Computed values

According to HISS, O interstitial near the amorphous Al2O3/amorphous In3GaZn2O8 interface (1.3 Å inside a-Al2O3 from interface 1, coordinated by 2 O (q = +2) or 3 Al (q = -2)) (remark: one site in one model; the glass itself may hold the carrier; includes a wider rearrangement of the stack; not converged with the cell's size; its depth differs with its charge; the same calculation in HSE06 missed its lab check) has a +2/+1 CTL referenced to the VBM of amorphous In3GaZn2O8 of 0.27 eV.
At the TASK level, Ga substituting for Hf near the a-HfO2/a-In3GaZn2O8 interface (5.8 Å from interface 1 in a-HfO2, coordinated by 6 O) (remark: one site in one model; one charge is only metastable; the same calculation in HSE06 missed its lab check) shows a 0/-1 CTL referenced to the VBM of amorphous In3GaZn2O8 of -0.43 eV.